Within r²SCAN, the Y$_{5}$GaSiS$_{3}$ (010) surface (Cm) is found to have a non-dissociative NH$_{3}$ adsorption energy with the r2SCAN functional of -0.99 eV.
the HfTi$_{3}$C$_{4}$ (01-18) surface (R-3m) was studied in r²SCAN, where its non-dissociative NH$_{3}$ adsorption energy with the r2SCAN functional equals -0.97 eV.
Within r²SCAN, the (001) surface of Tb2PbO (P4/nmm) is found to have a non-dissociative NH$_{3}$ adsorption energy with the r2SCAN functional of -0.96 eV.
Within r²SCAN, the YNiSn (101) surface (Pnma) is found to have a non-dissociative NH$_{3}$ adsorption energy with the r2SCAN functional of -1.09 eV.
the Ti$_{3}$O$_{4}$ (201) surface (Cmmm) was studied in r²SCAN, where its non-dissociative NH$_{3}$ adsorption energy with the r2SCAN functional equals -0.86 eV.
the HfNb$_{4}$C$_{3}$NH (010) surface (Cm) was studied in r²SCAN, where its non-dissociative NH$_{3}$ adsorption energy with the r2SCAN functional equals -0.97 eV.
The (20-1) surface of Ca3AgSi3 (C2/m) was studied in r²SCAN, where its non-dissociative NH$_{3}$ adsorption energy with the r2SCAN functional equals -0.84 eV.
The (011) surface of Ba6ZnSnO2 (Amm2) was studied in r²SCAN, where its non-dissociative NH$_{3}$ adsorption energy with the r2SCAN functional equals -0.65 eV.
Within r²SCAN, the Mn$_{2}$Si (001) surface (C2/m) is found to have a non-dissociative NH$_{3}$ adsorption energy with the r2SCAN functional of -1.19 eV.
Within r²SCAN, the Gd$_{4}$GaTe$_{3}$ (10-1) surface (P2/c) is found to have a non-dissociative NH$_{3}$ adsorption energy with the r2SCAN functional of -1.03 eV.
the Hf$_{2}$NbMo$_{2}$C$_{4}$H (010) surface (C2/m) was studied in r²SCAN, where its non-dissociative NH$_{3}$ adsorption energy with the r2SCAN functional equals -1.02 eV.
Within r²SCAN, the HfTi$_{2}$TaC$_{3}$N (01-18) surface (R3m) is found to have a non-dissociative NH$_{3}$ adsorption energy with the r2SCAN functional of -1.00 eV.
Within r²SCAN, the (100) surface of HfZr3C4 (Pm-3m) is found to have a non-dissociative NH$_{3}$ adsorption energy with the r2SCAN functional of -0.84 eV.
Within r²SCAN, the SrTi$_{2}$N$_{3}$ (010) surface (Immm) is found to have a non-dissociative NH$_{3}$ adsorption energy with the r2SCAN functional of -0.67 eV.
Within r²SCAN, the (130) surface of Zr4N5H (I4) is found to have a non-dissociative NH$_{3}$ adsorption energy with the r2SCAN functional of -0.93 eV.
the LaZr$_{3}$C$_{2}$N$_{2}$ (0001) surface (R-3m) was studied in r²SCAN, where its non-dissociative NH$_{3}$ adsorption energy with the r2SCAN functional equals -0.81 eV.
the Y$_{5}$GaTe$_{4}$ (01-12) surface (R-3m) was studied in r²SCAN, where its non-dissociative NH$_{3}$ adsorption energy with the r2SCAN functional equals -1.24 eV.
Within r²SCAN, the CaSmHf$_{8}$C$_{3}$N$_{7}$ (113) surface (P2/m) is found to have a non-dissociative NH$_{3}$ adsorption energy with the r2SCAN functional of -0.90 eV.
Within r²SCAN, the (30-1) surface of Sc2Nb2N5H (C2) is found to have a non-dissociative NH$_{3}$ adsorption energy with the r2SCAN functional of -0.88 eV.
Within r²SCAN, the C15b YMgNi$_{4}$ (111) surface is found to have a non-dissociative NH$_{3}$ adsorption energy with the r2SCAN functional of -0.95 eV.
The (100) surface of Mo7Se8 (P-1) was studied in r²SCAN, where its non-dissociative NH$_{3}$ adsorption energy with the r2SCAN functional equals -1.28 eV.
the ScZrBi$_{2}$ (010) surface (Pnnm) was studied in r²SCAN, where its non-dissociative NH$_{3}$ adsorption energy with the r2SCAN functional equals -1.17 eV.
Within r²SCAN, the PrNi (010) surface (Cmcm) is found to have a non-dissociative NH$_{3}$ adsorption energy with the r2SCAN functional of -0.66 eV.
Within r²SCAN, the rock-salt EuO (100) surface is found to have a non-dissociative NH$_{3}$ adsorption energy with the r2SCAN functional of -0.61 eV.